Calculated properties

Task: estimate the r2SCAN result for the H–Ge complex (H_i–Ge_Si) in alpha-quartz SiO2 (space group #154) (M_tot = 0 μ_B at q = +1, M_tot = 1 μ_B at q = 0) (remark: it has rearranged away from the named sites; one charge is never the lowest (negative U); such energies were too low in their lab check).
Answer: vertical photoionization energy for electron emission from charge state 0 5.68 eV and vertical optical emission energy, defect to valence band, charge 0 before capture 0.93 eV

Task: estimate the HSE06 result for carbon on oxygen's site with extra hydrogen near the interface of amorphous SiO2 on amorphous InGaZnO4, model 2 (d_int = 6.6 Å (in a-InGaZnO4, from interface #1)) (remark: one site in one model; the passivant doesn't stay bonded at the defect; its depth differs with its charge).
Answer: spin-only total magnetic moment of the supercell, charge state +5 0.00 Bohr magnetons

Q: What does r2SCAN+rVV10//rev-vdW-DF2 give for SiH2I2 adsorbed on Co/Si-terminated CoSi(100) precovered with 1.9 ethylcyclopentadienyl groups per square nanometre (periodic surface cell of 1.56 square nanometres) (remark: the same calculation in rev-vdW-DF2 missed its lab check on clean surfaces; it may split as it lands; the slab's lower magnetic state isn't used)?
A: The E_ad (negative = bound) is -2.55 eV.

Q: What does ωB97M-V with measured sublimation enthalpies and rev-vdW-DF2's formation energy of the solid give for the reaction Ni(tmeda)Cl2(g) + 8/3 SiH3N(CH3)2(g) → NiSi2(s) + tmeda(g) + 2/3 SiHCl3(g) + 8/3 HN(CH3)2(g) + 7/3 H2(g) (tmeda: tetramethylethylenediamine) (remark: this method missed its lab check)?
A: The enthalpy of reaction at 298 K is -0.91 eV.

Q: What does r2SCAN+rVV10 give for Pca2₁ Hf0.5Zr0.5O2 with 6.25% Lu on cation sites, compensated by vacancies on 1.56% of O sites (ε = 0% (biaxial), (001) film, Hf15Zr15Lu2O63 SQS supercell, uniform P reversal, spacer and polar layers trading places) (remark: not checked against measurements)?
A: The energy barrier to polarisation reversal, ΔE_b is 51.7 meV per formula unit, the energy of the switched state referenced to the as-built state, dopants staying on the same sites is 14.4 meV per formula unit and the spontaneous polarization P_s (half the switched charge along c) is 49.3 μC cm⁻².

Q: What does harmonic transition-state theory on optB88-vdW//rev-vdW-DF2 give for the reaction CH2CO* → CH2C* + O* on Rh(100) (remark: the same calculation in rev-vdW-DF2 missed its lab check on barriers)?
A: The log10 of the forward rate coefficient in s⁻¹ at 200 °C is 1.3, the log10 of the forward rate coefficient in s⁻¹ at 300 °C is 3.4, the log10 of the forward rate coefficient in s⁻¹ at 400 °C is 4.9, the log10 of the reverse rate coefficient in s⁻¹ per surface site at 300 °C, for unit coverages of the reacting species is 3.0 and the log10 of the probability of reaction per surface impingement from the gas at 300 °C is 0.0.

Task: estimate the PBE0-D3(BJ)//ωB97X-D3(BJ) result for the protolytic elimination of HF from PtF6 + HCl to form PtClF5 in the gas phase (remark: the same calculation in ωB97M-V missed its lab check on activation energies; strong spin-orbit coupling is left out).
Answer: ΔH_TS (T = 298 K, triplet, step 1/2, rel. to separated reactants) -15.5 kJ mol⁻¹

Task: estimate the PBEsol on HSE06 geometries result for the Cr–Zn complex (Cr_i–Zn_Si) in Si (charge 0, spin 2, about Cs symmetry, nucleus: Si with 3 Si at 2.34 to 2.36 Å, 1 Zn at 2.53 Å and 1 Cr at 2.61 Å, 2.61 Å from the atom with the most spin, mean of 2 alike) (remark: the isotropic part lacks core polarization).
Answer: A_iso(²⁹Si) 12.4 MHz and anisotropic part b of the silicon-29 hyperfine interaction (where A∥ = a + 2b) 2.08 MHz

Task: estimate the rev-vdW-DF2 result for the elementary step Ti(CH3)Cl3* → TiCl3* + CH3* on the Si-terminated C54-TiSi2(111) slab bearing 10.3 Cl per nm² (periodic surface cell of 1.36 square nanometres) (remark: the layer has a lower arrangement that the search missed; the surface itself rearranges; counts from the reactant's rearranged layer; may include a further rebuilding of the surface).
Answer: Ti–C distance in the transition state, breaking bond 3.07 Å, magnitude of the imaginary vibrational wavenumber at the saddle point, slab kept rigid 66 cm⁻¹, net Bader charge of the adsorbate at the transition state -0.50 e and zero-point energy correction to the forward activation energy 0.05 eV

Q: What does ωB97M(2) with measured sublimation enthalpies give for the reaction Ni(acac)2(g) + 21/5 chd(g) → Ni(s) + 21/5 C6H6(g) + 3 C2H4(g) + 4 CO(g) + 26/5 H2(g) (acac: acetylacetonate, chd: 1,3-cyclohexadiene) (remark: the same calculation in ωB97M-V missed its lab check)?
A: The enthalpy of reaction at 298 K is 4.21 eV.

Q: What does B2GP-PLYP-D3(BJ)//ωB97X-D3(BJ) give for gaseous Mo(EtCp)(CO)2 (name: dicarbonyl(ethylcyclopentadienyl)molybdenum) (remark: this method's mean absolute error is over its lab check's limit)?
A: The adiabatic EA is 1.86 eV.

Task: estimate the PBEsol on HSE06 geometries result for C on O's site next to Ti on Zr's site in monoclinic ZrO2 (space group P21/c) (charge -1, spin 1/2, on the O site with 4 Zr at a mean 2.21 Å, about C1 symmetry, nucleus: O with 3 Zr at 2.10 to 2.23 Å and 1 Ti at 2.42 Å, 2.66 Å from the atom with the most spin) (remark: this charge is never the stable one).
Answer: ¹⁷O isotropic hyperfine coupling constant -13.0 MHz, anisotropic part b of the ¹⁷O hyperfine interaction (A∥ = a_iso + 2b) -4.38 MHz, ¹⁷O nuclear quadrupole coupling e²Qq/h -1.20 MHz and atomic spin population (Voronoi partitioning) 0.030 electrons

Q: What does LAK on r2SCAN geometries give for an O atom (bonded to 3 In and 1 Ga; 3.98 Å from the defect) at interstitial H (charge +1; as a hydroxyl; nearest metals Zn at 2.4 Å, Zn at 2.4 Å, In at 2.7 Å, In at 2.9 Å and Ga at 3.0 Å) in amorphous phase of In-Ga-Zn-O with 3:1:1 cation stoichiometry (remark: such values missed their lab check; a learned potential made the glass)?
A: The C_Q (e²qQ/h) of ¹⁷O is -1.70 MHz.

Task: estimate the r2SCAN result for Si on La's site in rhombohedral LaAlO3 (space group R-3c).
Answer: shortest Si–O separation, defect charge +1 1.72 Å, Δr(Si) from the lattice site, q = +1 1.25 Å, shortest Si–O separation, defect charge -1 1.85 Å and Δr(Si) from the lattice site, q = -1 0.77 Å

Task: estimate the PBEsol result for layered hexagonal (held flat) AlN with Mg on 8.33% of the cation sites and Zr on 8.33% of the cation sites (clamped to the wurtzite phase's (0001) plane at -2% biaxial strain, one quasi-random Al40Mg4Zr4N48 cell) (remark: not checked against measurements).
Answer: a-axis length 3.119 Å and unit-cell parameter c 4.599 Å

Task: estimate the r2SCAN result for O on N's site next to Sc on Ga's site in wurtzite GaN (space group P63mc) (charge +1) (remark: such values missed their lab check).
Answer: initial-state ΔE_B(N 1s) w.r.t. perfect crystal (avg. of 2 atoms at r = 2.6 Å from defect center, lower-valued of 2 site types at this r) -0.02 eV, initial-state chemical shift of the nitrogen 1s binding energy, referenced to the perfect lattice, for the atom with the higher value of 2 distinct kinds lying 2.6 Å from the centre of the defect 0.04 eV, initial-state N 1s BE shift vs. pristine bulk (one atom, 3.0 Å from defect center) 0.65 eV, initial-state N 1s core-level binding-energy shift relative to the perfect crystal, averaged over 4 atoms 3.3 Å from the defect center 0.53 eV, initial-state N 1s core-level binding-energy shift relative to the perfect crystal, averaged over 2 atoms 3.7 Å from the defect center 0.49 eV and initial-state N 1s core-level binding-energy shift relative to the perfect crystal, averaged over 2 atoms 4.0 Å from the defect center 0.46 eV

Task: estimate the LC-ωPBE-D3(BJ)/SMD//B3LYP-D4 result for the transformation of H2O2 plus Ge(OH)(OGeH3)3 into Ge(OH)(OOH)(OGeH3)2 plus GeH3(OH) under aqueous conditions (undissociated solutes at 1 mol L⁻¹ in pure water, no explicit solvent molecules) (remark: checked against only a few measurements).
Answer: ΔG of reaction (25 °C) 20.8 kJ mol⁻¹

Q: What does DLPNO-CCSD(T)/CBS//B3LYP-D4 plus ωB97M-V/SMD solvation give for the aqueous reaction H2O + Ta(O)(OH)2(NHTa(O)(OH)2) → Ta(O)(OH)2(NH2) + Ta(O)(OH)3 (undissociated molecules at 1 mol/L in pure water, no explicit solvent) (remark: checked against only a few measurements)?
A: The ΔG of reaction (25 °C) is -41.9 kJ mol⁻¹.

Q: What does PBE0-D3(BJ)/SMD//B3LYP-D4 give for the oxidation of the In–P bond in the InP cluster model In(OH)2(H2O)-PH2 by H2O2 in aqueous solution (stepwise oxidative pathway, 1 M etchant, 3 added explicit waters) (remark: this method missed its lab check; B3LYP-D4 and ωB97M-V disagree, so the saddle may be misplaced; the metal has fewer neighbors than in many solids, so may react far more easily than its film; the metal may hold too few waters; ωB97M-V's barriers on metals are below measured ones)?
A: The log10 of the per-bond transition state theory rate in s⁻¹ at 25 °C in 1 M etchant is -5.7.

Q: What does HSE06 (relaxed in HSE06) give for nitrogen substituting for oxygen in amorphous InGaZnO4 (at an O site originally bonded to Ga at 1.92 Å, Zn at 2.00 Å, Ga at 2.11 Å, In at 2.25 Å, Fermi level at the conduction band minimum, against ½N2 and ½O2) (remark: a learned potential made the glass; not checked against measurements, and a related check on crystals missed; one site in one model; includes a lasting rearrangement of the glass)?
A: The E^f (q = -1) is 3.55 eV.

Task: estimate the r2SCAN on r2SCAN+rVV10 geometries result for a surface O atom (bonded to 2 Ga, and to Hf of the adsorbate; 0.1 Å below the adsorbate-free surface's top heavy atom; one of 2 alike) beside intact adsorbed HfCp(NMe2)3 on clean β-Ga2O3(010) surface (θ = 0.73 nm⁻²) (remark: the surface is metastable, as it has a lower form; partly dissociated, with a bond stretched by over 18%; a bond of the surface opens).
Answer: ground-state Bader charge of O -1.28 e, atoms-in-molecules (AIM) charge on O with the core vacancy present and its charge counted -0.78 e and max–min spread in initial-state O 1s chemical shifts among like atoms 0.14 eV

Q: What does PBEsol ΔSCF on r2SCAN+rVV10 geometries give for a surface Ru atom (bonded to 3 H and 9 Ru, and to Ga of the adsorbate; 0.1 Å above the adsorbate-free surface's top heavy atom) beside intact adsorbed GaCl3 on Ru(0001), with a full layer of H in fcc hollows (coverage 0.99 per nm²) (remark: its lab check passed, but had no case like this)?
A: The Ru 3d5/2 core-level binding energy relative to E_F (calibrated against one experimental peak) is 279.74 eV and the Ru 3d5/2 relative binding energy (substrate line set to zero) is -0.25 eV.

Q: What does B3LYP-D4/C-PCM give for the fifth transition state in the aqueous cleavage of the Si-Si bond of SiH2(NH2)-SiH3 (a cluster model of silicon-rich nitride) by F⁻ (3 further explicit waters, etchant at 1 mol/L, associative path; at this point: H transfer)?
A: The Si–Si distance to the leaving group is 4.258 Å and the magnitude of the imaginary wavenumber is 1136 cm⁻¹.

Q: What does HSE06 give for near-interface oxygen vacancy in a-HfO2/a-In2O3 (d_int = 5.4 Å (in a-HfO2, from interface #1)) (remark: one site in one model; one charge is only metastable; the defect moves or rebonds away from this site; a lower structure may be missing; this method missed its lab check)?
A: The +2/+1 CTL referenced to the VBM of amorphous In2O3 is 5.26 eV and the +2/0 CTL referenced to the VBM of amorphous In2O3 is 4.11 eV.